Compound, Method, Result
O adsorbed on monolayer Pt on Pd(111) under +3% strain, "BEEF-vdW (VASP, free layers: 2, k points: 12, layers: 4)", "ΔE_ads(O, θ = 1/4 ML) -1.28 eV; work function change at 1/4 ML 0.16 eV"
oxygen on a monolayer of Ni on Co on Ni(111) at +1.5% strain, "r²SCAN (VASP, four layers)", "ΔE_ads(O, θ = 1/4 ML) -2.40 eV; work function change at 1/4 ML 0.93 eV"
oxygen on a monolayer of Ni on Cu(111) at -2% strain, "r²SCAN (our DFT code, four layers)", "ΔE_ads(O, θ = 1/4 ML) -2.83 eV; oxygen adsorption energy for the coverage step from 1/4 to 1/2 ML -1.74 eV"
oxygen on Au(111), "HSE06 (our DFT code, free layers: 2, layers: 4)", "ΔE_ads(O, θ = 1/4 ML) 0.24 eV; work function change at 1/4 ML 0.47 eV"